Computed values

Sc2AgSn (Fm-3m)
functional: r2SCAN
remark: doubtful: two programs disagree under PBEsol
electron-phonon mass enhancement parameter λ: 0.413

Hf2AlSiGe (#44)
functional: HSE06
calculated bandgap: 0.00 eV

Ca2Rh3As (R-3m), -1% biaxial strain in the (0001) plane
functional: PET-OMAD-S (machine-learned potential)
remark: without LO-TO splitting
top zone-centre optical mode: 284 cm⁻¹

MnVCo6Si4 (C2/m), on the lattice of MnVCo6Ga4
functional: SevenNet-0 (machine-learned potential)
frequency of the lowest Γ-point optical mode (negative values denote imaginary frequencies): -25.48 cm⁻¹

Nb5Mo3C4 (#8)
functional: PET-MAD-S 1.6 (machine-learned potential)
Voigt–Reuss–Hill shear modulus: 95.05 GPa
Hill-averaged Young's modulus: 250.0 GPa
highest phonon frequency at q = 0 for the cell used in the calculation: 640.8 cm⁻¹
mixing energy relative to Mo2C and Nb2C in the P-3m1 structure: -14.86 meV atom⁻¹
Poisson's ratio from the Hill-averaged bulk and shear moduli: 0.315
longitudinal wave speed cL in a polycrystal: 6.551 km s⁻¹

RbAgAu2Se2 (#12)
functional: r2SCAN
harmonic mean of the directional hole effective masses: 0.470 m_e

CeOsSi3 (#107)
functional: r2SCAN
frequency of the lowest Γ-point optical mode (negative values denote imaginary frequencies): 108.5 cm⁻¹

ordered ZnSn0.5Si0.5AsP (#1)
functional: r2SCAN+D3(BJ)-ATM
volume: 21.7 Å³ per atom

SrGeNb2O8 (C2/m), -3% biaxial strain in the (001) plane
functional: PET-OMAD-S (machine-learned potential)
volume: 14.5 Å³ per atom

NbSi (#62)
functional: r2SCAN-L
volume: 15.4 Å³ per atom

LaPd2Al (#59)
functional: PET-OMat-S (machine-learned potential)
remark: without LO-TO splitting
top zone-centre optical mode: 288 cm⁻¹

TiAgAl5 (#123)
functional: SG4
ΔEf: -0.12 eV per atom

ordered NaSn0.5Ge0.5Cl3 (#146)
functional: r2SCAN
electron effective mass m*: 1.12 m_e

TiIr4Al5 (P4/mmm)
functional: HSEsol
density of states within about 0.2 eV of the Fermi energy: 0.196 states/eV per atom

ordered Hg0.25Zn0.75Se0.5Te0.5 (#160), uniaxially strained by +1% along [1-100]
functional: CAM-B3LYP+SOC
volume: 27.7 Å³ per atom

W2TaB2 (#127)
functional: SevenNet-0 (machine-learned potential)
frequency of the lowest Γ-point optical mode (negative values denote imaginary frequencies): 70.42 cm⁻¹

zinc-blende gallium(III) nitride
functional: PBEsol+D3(BJ)
εs: 10.3
measured: static permittivity = 9.4 (zincblende, 300 K)

CoNiGe4 (#166), at 7.5 gigapascals
functional: r2SCAN
volume: 14.1 Å³ per atom

BaPt4Cd (F-43m)
functional: r2SCAN
cell parameter a: 7.774 Å
volumetric mass density: 14.56 g/cc
average nearest-neighbor distance ⟨dNN⟩: 2.894 Å
shortest Ba nearest-neighbour distance: 3.225 Å
longest Ba–X distance (X = first-shell neighbor): 3.366 Å

Ta4W3Al (#47)
functional: HSE06
density of states within about 0.2 eV of the Fermi energy: 0.437 states/eV per atom

Li2NaInCl6 (R3)
functional: evGW@r2SCAN
calculated Eg^dir: 7.384 eV

Ca2RhAgN (#123)
functional: SG4
volume: 18.7 Å³ per atom

SrYCuS3 (Cmcm)
functional: PBEsol
calculated Eg^dir: 1.388 eV

ordered GaP0.25As0.25Sb0.5 (#160), at 4.5 gigapascals
functional: SevenNet-l3i5 (machine-learned potential)
volume: 23.9 Å³ per atom